Simulation summary

compound, space group, functional, mean electron effective mass [m_e]
sodium strontium tantalum oxide NaSr4Ta3O12, Im-3m, r2SCAN+rVV10, 0.75